crystal & symmetry & case & method & remark & result \\
\hline
densified a-SiO$_2$ & - & one Cl2 molecule, bottleneck of one cell, ring = 9 Si + 9 O, d(bottleneck center–nearest atom) = 1.96 Å in the unperturbed host, guest–host d$_{min}$ = 2.59 Å for Cl···O & r²SCAN+rVV10 & not checked against measurements; the glass is a bond-switching model; for the intact gas, which may also react with the glass & barrier to permeation (highest point of the easiest path through the glass, relative to the free gas) 2.55 eV; barrier to diffusion (highest point of the easiest path through the glass, relative to the lowest site) 2.66 eV; zero-point correction to the barrier to permeation 0.05 eV \\
Langmuir–Hinshelwood step NH$_2$* + O* → NH* + OH* on the Al-terminated (110) face of γ-TiAl & - & - & harmonic transition-state theory on optB88-vdW//rev-vdW-DF2 & the same calculation in rev-vdW-DF2 missed its lab check on barriers; the saddle has no imaginary mode on a rigid slab; a lower minimum lies just before the saddle & log10 of the forward rate constant in s⁻¹ (200 °C, per site at unit coverages) 2.5; log10 of the forward rate constant in s⁻¹ (300 °C, per site at unit coverages) 4.2; log10 of the forward rate constant in s⁻¹ (400 °C, per site at unit coverages) 5.5 \\
aminated m-HfO$_2$(001) with 3.8 bridging NH$_2$/nm² and 3.8 bridging OH/nm² & - & surface O atom (bonded to 2 Hf, and to Mo of the adsorbate; 0.4 Å below the adsorbate-free surface's top heavy atom) beside the adsorbed product of the step N-H* + MoO2Cl2 → N-MoO2Cl* + HCl, at a coverage of 0.95/nm² & HSE06 ΔSCF on r²SCAN+rVV10 geometries & its lab check passed, but had no case like this; the surface is metastable, as it has a lower form; the product may have lower forms & core-level O 1s binding energy (from the vacuum level of the adsorbate-free surface, calibrated to one measured line) 535.06 eV; core-level O 1s binding-energy shift (relative to the substrate's own line) 0.37 eV \\
aluminum arsenide & - & Cr$_{\mathrm{Al}}$ & HSE06 & this method missed its lab check on levels & emission width at 300 K (hole capture at charge -1) 0.25 eV \\
Si3N4 & P63/m & β-Si3N4-type structure, in tension along [10-11], other stresses relaxed & r2SCAN & - & volume change (at 1% tensile strain) 0.4 %; volume change (at 2.5% tensile strain) 1.1 %; volume change (at 5% tensile strain) 2.3 %; volume change (at 7.5% tensile strain) 3.4 %; volume change (at 10% tensile strain) 4.6 %; volume change (at 12.5% tensile strain) 5.8 % \\
Cp ligand loss from Al(CH$_3$CH(CH$_2$)CH$_3$)2(Cp)* to give Al(CH$_3$CH(CH$_2$)CH$_3$)2* and adsorbed Cp on the Al/Sc-terminated (111) surface of Al$_3$Sc & - & - & harmonic transition-state theory on RPBE//rev-vdW-DF2 & the reactant is unbound in this method, so this means little & log10 of the forward rate constant in s⁻¹ (200 °C) 12.7; log10 of the forward rate constant in s⁻¹ (300 °C) 12.7; log10 of the forward rate constant in s⁻¹ (400 °C) 12.8 \\
SiMeCl3 adsorbed on bare Cu(111) & - & coverage 1.14 per nm², reacted: split into SiCH3Cl2 (on Cu) and Cl (on Cu), 1 Si-Cl bond opened & rev-vdW-DF2 & the same calculation in r2SCAN+rVV10 missed its lab check; other products may be lower & reactive adsorption energy from the gas (negative if exothermic) -0.94 eV \\
Si(111) with one Br on each top Si atom & - & etch step (*Si)3SiBr + Br(g) → (*Si)2SiBr2 + *Si• (Br• breaking the Si-Si back bond), A = 1.15 nm² per surface cell & HSE06-D3(BJ)//r²SCAN+rVV10 & this method missed its lab check on barriers; a higher saddle may lie on the way; a lower path may exist; its electronic state is in doubt; semilocal DFT tends to lower or remove radicals' barriers; the saddle covers only part of the step; without the halogen atom's spin-orbit coupling & transition-state energy (relative to the separated reactants) 2.17 eV \\
*WF$_5$ → *WF$_4$ + *F on t-WSi$_2$(112) (tetragonal phase, Si-terminated) & - & - & optB88-vdW//rev-vdW-DF2 & the same calculation in rev-vdW-DF2 missed its lab check; further bonds break past the saddle & activation barrier from the adsorbed reactant 0.06 eV \\
Ir-substituting Ti at the [001] symmetric tilt Σ5 (310) grain boundary in CsCl-type IrAl & - & X_Ir substitutional at the GB, distance to GB plane 1.3 Å, one X atom per 0.85 nm² & r2SCAN & not checked against measurements & segregation energy from a substitutional site in bulk IrAl (negative if bound) -0.98 eV \\
Al1 Hf1 & Cmcm & random vacancies on the Hf sublattice, 12% of Hf sites, equivalent to 6.2 per 100 total lattice sites & PBEsol & - & root-mean-square displacement of the atoms from their lattice sites 0.16 Å; largest principal strain against the perfect crystal at equal volume (in any cell, uncertain by up to 2 points) 0.8 % \\
reaction Rh(Me-amd)(CO)2* → Rh(CO)2* + Me-amd* on Rh(111) & - & Me-amd: N,N'-dimethylacetamidinate & harmonic transition-state theory on optB88-vdW//rev-vdW-DF2 & the same calculation in rev-vdW-DF2 missed its lab check on barriers & log10 of the forward rate constant in s⁻¹ (200 °C) 9.8; log10 of the forward rate constant in s⁻¹ (300 °C) 10.2; log10 of the forward rate constant in s⁻¹ (400 °C) 10.6; log10 of the backward rate constant in s⁻¹ (300 °C, per site at unit coverages) 9.3; log10 of the reaction probability per collision from the gas (300 °C) 0.0 \\